First-principles data

a bilayer of α-In2Se3 (fourfold side down) on α-In2Se3 (fourfold side up) sliding from AcBbA BcCaB to AcBbA CaAbC stacking (at -1% biaxial strain, sites lettered from the bottom, anions in capitals) was studied in rev-vdW-DF2 (remark: not checked against measurements), where its 2D elastic constant C11 of one layer equals 70.3 N/m and its 2D elastic constant C12 of one layer equals 28.9 N/m.